First-principles data

We ran rev-vdW-DF2 on BH2OC(CH3)(CHC(CH3)(O)) adsorbed on Mo(111) and found that its r_max(O–C), adsorbate-internal bonds is 1.46 angstrom and its maximum C–C bond distance in the adsorbate is 1.52 angstrom.